According to r2SCAN+SOC, NbCu3Al [Cmcm] (-0.75% uniaxial strain along [001]) has a density of states within about 0.2 eV of the Fermi energy of 0.442 states/eV per atom. At the DFT-PBEsol level, Hf4MoWPb2 [P4/mmm] (+1% biaxial strain in the (100) plane) shows a density of states within about 0.2 eV of the Fermi energy of 0.530 states/eV per atom and a mean in-plane normal stress in the tension-positive convention of 1.364 GPa. According to DFT-PBEsol, Ba2PtPdPb4 [Amm2] has a density of states within about 0.2 eV of the Fermi energy of 0.388 states/eV per atom. According to DFT-HSE06, Pt3Rh3Al2 [Pmmm] has a density of states within about 0.2 eV of the Fermi energy of 0.449 states/eV per atom. According to LDA+U, cubic perovskite PbVO3 (with the lattice vectors of BaVO3) has a density of states within about 0.2 eV of the Fermi energy of 0.322 states/eV per atom, a spin polarization P close to the Fermi level of 100 % and a max. atomic spin moment m_s of 1.164 μB. According to r2SCAN+SOC, WAg [Pm-3m] has a density of states within about 0.2 eV of the Fermi energy of 1.182 states/eV per atom and an average Fermi velocity of 3.590 10⁵ m/s. At the r2SCAN+SOC level, PtZrMoSe6 [P3m1] shows a density of states within about 0.2 eV of the Fermi energy of 0.216 states/eV per atom. At the DFT-HSE06 level, CdSnSSe [Pmm2] (at p = 8 GPa) shows a density of states within about 0.2 eV of the Fermi energy of 0.149 states/eV per atom. At the DFT-PBEsol level, MoTeSe [Pmn2_1] shows a density of states within about 0.2 eV of the Fermi energy of 0.334 states/eV per atom, a G_VRH of 82.06 GPa, a Hill-averaged Young's modulus of 197.9 GPa, a ν (Hill average) of 0.206, a polycrystalline longitudinal sound velocity of 5.250 km s⁻¹ and a shear sound speed (polycrystalline) of 3.195 km s⁻¹. According to HLE17, CoNiCuAl2 [P3m1] (at p = 9 GPa) has a density of states within about 0.2 eV of the Fermi energy of 0.501 states/eV per atom. According to rev-vdW-DF2, Ge3SSe2Te3 [P3m1] has a density of states within about 0.2 eV of the Fermi energy of 0.540 states/eV per atom. According to OFR2, TiCr5Ga2 [P-4m2] has a density of states within about 0.2 eV of the Fermi energy of 0.734 states/eV per atom. According to MS1, MnNi3Se2S2 [Cmm2] has a density of states within about 0.2 eV of the Fermi energy of 0.582 states/eV per atom. According to WC, TaAl2 [P6_422] (with the lattice vectors of TaRu2) has a density of states within about 0.2 eV of the Fermi energy of 0.680 states/eV per atom. At the DFT-PBEsol level, Zr2AgNiCu2In2 [P-4m2] shows a density of states within about 0.2 eV of the Fermi energy of 0.258 states/eV per atom. At the PBEsol+SOC level, MoIr7 [P-6m2] shows a density of states within about 0.2 eV of the Fermi energy of 0.972 states/eV per atom. At the DFT-HSE06 level, MoNi5Al4 [P4/mmm] (+0.5% biaxial strain in the (001) plane) shows a density of states within about 0.2 eV of the Fermi energy of 0.369 states/eV per atom. At the r2SCAN-L level, Sc2Pd2Pb [P4/mbm] (-3% isotropic strain within the (110) plane) (remark: doubtful) shows a density of states within about 0.2 eV of the Fermi energy of 0.425 states/eV per atom. According to WC, Au2InSn [P4/mmm] has a density of states within about 0.2 eV of the Fermi energy of 0.397 states/eV per atom. According to DFT-HSE06, AsTe [Fm-3m] (ε_[001] = -1%, uniaxial) has a density of states within about 0.2 eV of the Fermi energy of 0.465 states/eV per atom, an average Fermi velocity of 16.40 10⁵ m/s, a strain energy E_s of 0.665 meV/atom and an applied uniaxial stress (σ > 0 for tension) of -1.284 GPa. At the DFT-r2SCAN level, AuPd3 [Cmmm] (at p = 6 GPa) shows a density of states within about 0.2 eV of the Fermi energy of 1.363 states/eV per atom and an average Fermi velocity of 2.860 10⁵ m/s. According to DFT-r2SCAN, Sc4CoCu3 [P4/mmm] has a density of states within about 0.2 eV of the Fermi energy of 0.644 states/eV per atom, a spin polarization P close to the Fermi level of 7.81 %, a G_VRH of 47.82 GPa, a Hill-averaged Young's modulus of 123.1 GPa, an elastic modulus C11 of 156.4 GPa and an elastic modulus C12 of 63.72 GPa. According to BEEF-vdW, ordered LuSe0.8S0.2 [I4/mmm] (-3% isotropic strain within the (001) plane) has a density of states within about 0.2 eV of the Fermi energy of 0.320 states/eV per atom. At the r2SCAN+SOC level, Ti6CoBi [Pm-3] (at 6 GPa) (remark: doubtful: the average over energy may be far from the value at the Fermi level itself, and can even change the other way) shows a density of states within about 0.2 eV of the Fermi energy of 0.973 states/eV per atom. According to WC, HfPtGe [P6_3mc] has a density of states within about 0.2 eV of the Fermi energy of 0.250 states/eV per atom. According to MS0, Sb2B3N3P2 [R3m] has a density of states within about 0.2 eV of the Fermi energy of 0.201 states/eV per atom. At the DFT-HSE06 level, V2AlN [P63/mmc] shows a density of states within about 0.2 eV of the Fermi energy of 0.428 states/eV per atom. At the SCAN level, NbW2 [Fd-3m] (with the lattice vectors of ZrW2) shows a density of states within about 0.2 eV of the Fermi energy of 1.079 states/eV per atom. At the DFT (LDA) level, ZrVS3Se [Pm] shows a density of states within about 0.2 eV of the Fermi energy of 0.608 states/eV per atom, a spin polarization P close to the Fermi level of 78.81 % and a max. atomic spin moment m_s of 0.935 μB. According to DFT-r2SCAN, Ti2RuCoSb2 [R3m] (with the lattice vectors of Ti2FeCoSb2) has a density of states within about 0.2 eV of the Fermi energy of 0.871 states/eV per atom. At the HISS level, MoCo [Pnma] shows a density of states within about 0.2 eV of the Fermi energy of 0.539 states/eV per atom. At the OFR2 level, Sr2PdLiAs2 [P-6m2] (uniaxially strained by +1% along [010], zero transverse strain) shows a density of states within about 0.2 eV of the Fermi energy of 0.543 states/eV per atom.